First-principles data

In2Ga2AlSb3As2 (Cm)
functional: PBE
enthalpy of formation: -0.19 eV atom⁻¹

HfZr3 (Imm2)
functional: PET-OMAD-S (machine-learned potential)
enthalpy of formation: 0.00 eV atom⁻¹

Bi5SbSe9, 2D form
functional: PET-MAD-S 1.6 (machine-learned potential)
enthalpy of formation: -0.39 eV atom⁻¹

TaWMo2Si8 (Cmm2)
functional: PBE
remark: doubtful: it includes the strain energy of another functional's geometry
enthalpy of formation: -0.41 eV atom⁻¹

In2Sb6Se6TeS5, sheet
functional: PET-OMAD-S (machine-learned potential)
enthalpy of formation: -0.28 eV atom⁻¹

WMoGeSi3 (Amm2)
functional: r2SCAN
enthalpy of formation: -0.27 eV atom⁻¹

HfWN2 (P-6m2)
functional: PBE
enthalpy of formation: -0.89 eV atom⁻¹

Au6AsPS6 (R3)
functional: PET-MAD-S 1.6 (machine-learned potential)
enthalpy of formation: -0.10 eV atom⁻¹

In2GeSiO7 (Cm)
functional: SevenNet-0 (machine-learned potential)
enthalpy of formation: -1.97 eV atom⁻¹

CdTl3InAs4Se (R3m)
functional: PBE
enthalpy of formation: -0.08 eV atom⁻¹

InGa2AsP2 (Cc)
functional: r2SCAN
enthalpy of formation: -0.44 eV atom⁻¹

InGa5P3SbAs2 (Pm)
functional: PBEsol
enthalpy of formation: -0.27 eV atom⁻¹